{"compound": "tetragonal U2SnN2", "space_group": "I4/mmm", "method": "r2SCAN meta-GGA", "electrons per atom (filled shells, Sn 5p)": 2.6, "band centre from the Fermi level (filled shells, Sn 5p) [eV]": -1.61, "electrons per atom (filled shells, N 2p)": 3.6, "band centre from the Fermi level (filled shells, N 2p) [eV]": -4.14}
{"compound": "tetragonal Ba3Y2O5Cl2", "space_group": "I4/mmm", "method": "r2SCAN meta-GGA", "electrons per atom (filled shells, Cl 3p)": 5.7, "band centre from the valence band top (filled shells, Cl 3p) [eV]": -2.69}